Calculated properties

At the r2SCAN+D4 level, As₄O₄Cl₁₂ (I-4) shows a formation energy of -0.76 eV per atom.

At the HSEsol level, Cs2CuAuBr6 (I4/mmm) shows a formation energy of -0.99 eV per atom.

According to r2SCAN, Ca₂PtO₄ (Pbam) has a formation energy of -2.21 eV per atom.

At the r2SCAN+U+rVV10 level, Be₂CrF₆ (P2₁/c) shows a formation energy of -3.21 eV per atom.